According to r²SCAN+rVV10, MoOBr2 (space group C2/m) (+3.6% biaxial strain in the (100) plane) has a theoretical energy gap of 0.00 eV.